Simulation summary

Q: What does r²SCAN+rVV10 give for a surface Ga atom (bonded to 3 O, and to Cl of the adsorbate; 0.1 Å below the adsorbate-free surface's top heavy atom) beside reacted Cl2 (split into Cl (on O) and Cl (on Ga)) on clean (010) surface of β-Ga₂O₃ (surface coverage 0.73 nm⁻²) (remark: the surface is metastable, as it has a lower form; other products may be lower)?
A: The shortest bond length Ga-O is 1.75 Å, the longest bond length Ga-O is 1.87 Å and the bond length Ga-Cl (to the adsorbate) is 2.43 Å.